Calculated properties

C$_{13}$H$_{10}$N$_2$O$_4$ in P2$_1$, monoclinic by r2SCAN+rVV10 shifted to the HSE06 gap -> onset of direct absorption at 1 per μm 4.06 eV, theoretical onset above band gap 0.88 eV, onset of direct absorption at 10 per μm 4.10 eV, direct absorption at 589 nm 0.00 per μm, efficiency of an ideal solar cell 0.5 μm thick by direct absorption 0.1 %
MnPo2O6 in P21/c by r2SCAN+U -> energy of formation -1.4 eV/atom
Bi$_2$Mg$_4$RbSb in P4/mmm, tetragonal by r2SCAN+rVV10 -> electron density of states mass 0.41 m_e, effective density of conduction states at 300 K 6.5e+18 per cm³, distance to the next conduction band 0.08 eV, hole mass 0.54 m_e, hole density of states mass 1.5 m_e, effective density of valence states at 300 K 4.4e+19 per cm³
AsBa$_3$Na$_3$P$_2$ in P$\bar{6}$2m, hexagonal by r2SCAN+rVV10 -> nearest neighbours (Na–As) 3.05 Å, nearest neighbours (Na–P) 3.07 Å, nearest neighbours (Ba–As) 3.33 Å
Ca$_3$Pd$_2$Rh in Cmmm, orthorhombic by DFT-r2SCAN -> states at the Fermi level 0.37 per eV per atom
Br$_6$CrMnTl$_2$ in I4/m, tetragonal by r2SCAN+U+rVV10 -> energy above hull 33 meV/atom, density 5.76 g/cm³, formation energy with spin-orbit coupling -0.989 eV/atom
Ga$_2$Sb$_2$Ti$_5$ in Cmce, orthorhombic by DFT-r2SCAN -> states at Fermi level with spin-orbit coupling 0.68 per eV per atom
Ir$_8$MgSr$_3$ in R3m, rhombohedral by DFT-r2SCAN -> states at the Fermi level 0.74 per eV per atom
ordered In$_{1.5}$Ga$_{0.5}$F$_3$ in Fm$\bar{3}$m, cubic by DFT-r2SCAN -> density 4.98 g/cm³
Ca$_8$N$_4$Se in F$\bar{4}$3m, cubic by DFT-r2SCAN -> electrons outside the atoms per formula unit 0.95
CuLaSi$_3$Y in Fmmm, orthorhombic by DFT-r2SCAN -> wavelength (dip in reflectance) 520 nm, reflectance (dip in reflectance) 42 %
Li2CdSnBr6 in R3 by r2SCAN+rVV10 -> distance to the next valence band 0.97 eV